| compound | case | method | remark | binding energy (positive if bound) relative to 2 separate atoms of interstitial F 4.5 Å into the amorphous GeO2 (Fermi level at the VBM of Ge) [eV] | binding energy (positive if bound) relative to 2 separate atoms of interstitial F 4.5 Å into the amorphous GeO2 (Fermi level at mid-gap of Ge) [eV] | binding energy (positive if bound) relative to 2 separate atoms of interstitial F 4.5 Å into the amorphous GeO2 (Fermi level at the CBM of Ge) [eV] |
|---|---|---|---|---|---|---|
| an O vacancy with added 2 F near the interface of GeO2 on Ge(001) | 0.4 Å into the amorphous GeO2 from interface 1 | r2SCAN meta-GGA | one site in one model; not checked against measurements | 2.59 | 2.33 | 2.06 |